DFT results

With r2SCAN+rVV10, we obtain for ZrCl4 adsorbed on a free sheet of graphene (coverage 0.77 per nm², intact) an energy cost of deforming the surface to its adsorbed geometry of 0.00 eV, a molecular deformation energy on adsorption of 0.00 eV, an adsorbate-slab interaction energy, excluding deformation energies of -0.43 eV, a nonlocal dispersion contribution to the adsorption energy of -0.29 eV, a ΔZPE_ads of 0.01 eV and a largest harmonic wavenumber of the adsorbed species of 423 cm⁻¹.
Calculations on the dissociation step *CH3CCHCCH3 → *CH3CCH + *CH3C on the (110) facet of NiAl terminated by both Al and Ni with r2SCAN+rVV10//rev-vdW-DF2 (remark: the same calculation in rev-vdW-DF2 missed its lab check) yield an activation energy from the adsorbed reactant of 0.77 eV.
With ωB97M-V/SMD//B3LYP-D4 with no outer waters, we obtain for the ligand-exchange equilibrium [TaO(OH)4(H2O)]⁻ + C2H4O2 ⇌ [Ta(C2H3O2)(OH)5]⁻ + H2O in water (ligand, in any protonation state: acetate) (remark: not checked against measurements, and ωB97M-V/SMD's mean absolute error on binding constants is 8.1 log units) a decadic logarithm of Keq at 25 °C of 4.1 and a standard reaction Gibbs energy at 25 °C of -23.7 kJ/mol.
Calculations on the intralayer interstitial Ga_i in unsupported monolayer GaS with r2SCAN+rVV10 + spin-orbit coupling (remark: such values missed their lab check) yield a (2+/+) double donor level above the valence band of -0.90 eV, a (2+/+) double donor level below the conduction band of 3.70 eV and a (+2/+1) charge transition level relative to the vacuum level of -7.39 eV.